Computed values

NaInTe2 [R-3m]; r²SCAN; electronic contribution to the dielectric constant 8.75
KIn(OH)4 [I-4]; r²SCAN; electronic contribution to the dielectric constant 2.25; lowest optical phonon frequency at Γ 34 cm^-1; top of the phonon spectrum at Γ with the LO–TO correction applied 3441 cm^-1